Computed values

At the transition-state theory on optB88-vdW//r2SCAN+rVV10 level, tricarbonyl(trimethylenemethane)ruthenium adsorbed on a full inhibitor layer of imidazole (bound by imidazole → C3H3N2* + ½ H2; 6.1 per nm²) on bare Cu(111) surface (1.48 nm² cell, gas at 10 Pa) (remark: not checked against measurements; with estimated vibrations) shows a log10 of the equilibrium fractional coverage of the molecular (non-dissociated) precursor state at 250 °C, ignoring its reactions of -9.0.